DFT results

DFT (LDA) predicts that Cu2CdGeS4 (I-42m) has an electron effective mass of 0.08 mₑ. DFT-HSE06 predicts that ordered Cs$_{1.5}$Rb$_{0.5}$PdH$_4$ (P$\bar{4}$) has an electron effective mass of 1.08 mₑ. rVV10 gives NaLiReI$_6$ (P312) (remark: not the ground state; doubtful) an electron effective mass of 0.92 mₑ. vdW-DF gives Br2ICl (C2/m) (remark: doubtful) an electron effective mass of 3.13 mₑ. vdW-DF3-opt1 predicts that BaBiS$_2$F (P4/nmm) has an electron effective mass of 0.18 mₑ. DFT-PBEsol predicts that Al$_2$SiO$_5$ (Cmcm) has an electron effective mass of 0.40 mₑ. rev-vdW-DF2 predicts that In$_2$Al$_2$Ga$_2$Te$_5$Se (Cm) has an electron effective mass of 0.16 mₑ. BEEF-vdW gives ordered CsNa$_{0.5}$Li$_{0.5}$Te$_{0.5}$Se$_{0.5}$ (I2$_1$2$_1$2$_1$) an electron effective mass of 0.26 mₑ. DFT-r2SCAN predicts that CsTaP2O8 (C2/m) (remark: doubtful) has an electron effective mass of 1.26 mₑ. OFR2 gives ordered In$_{0.8}$Al$_{0.2}$P$_{0.2}$As$_{0.8}$ (I$\bar{4}$m2) an electron effective mass of 0.03 mₑ. DFT-PBEsol predicts that Cs6K4CuAgSb4 (P2/m) has an electron effective mass of 0.19 mₑ. DFT-PBEsol predicts that BeSiP$_2$ (Pmn2$_1$) (remark: doubtful: the gap is so narrow that the bands may be inverted) has an electron effective mass of 0.33 mₑ. r2SCAN+rVV10 gives Sn2GeBr6 (P-31m) an electron effective mass of 0.38 mₑ. DFT (LDA) predicts that BaAl$_2$Ga$_2$O$_7$ (P6$_3$/m) has an electron effective mass of 0.37 mₑ. DFT-r2SCAN predicts that Cs3K2RbS6 (Imm2) has an electron effective mass of 0.71 mₑ. DFT-r2SCAN gives YAgSe2 (P2/m) an electron effective mass of 0.57 mₑ.